When Tl3In2Cl2Br3 (Cm) (+2.4% biaxial strain in the (001) plane, other dimensions held) is calculated with HSE06, the calculated VBM–CBM gap is 2.72 eV. When Si5C (P3m1, #156) is calculated with GFN1-xTB (tight binding), the V/N is 18.3 Å^3/atom. We ran PET-OMAD-S (machine-learned potential) on La2Ge2Se (R-3m, #166) (remark: without LO-TO splitting) and found that its highest-frequency Γ mode without LO–TO splitting is 201 cm^-1. When MgNa2SiSe4 (I-42m, #121) is calculated with r2SCAN, the harmonic average of the effective mass of holes over crystal directions is 0.864 m_e. When GePbS4 (I-4, #82) is calculated with DD-RSH-CAM, the calculated VBM–CBM gap is 2.32 eV. We ran GFN1-xTB (tight binding) on VPd7 (I4/mmm) and found that its min. optical phonon freq. at Γ (imag. as negative) is 84.90 cm^-1. When EuC2 (I4/mmm, #139) is calculated with HSE12s, the maximum local spin moment is 6.919 μ_B. When W3V (P4/mmm, #123) is calculated with r2SCAN, the ρ(300 K) is 4.4 μΩ cm.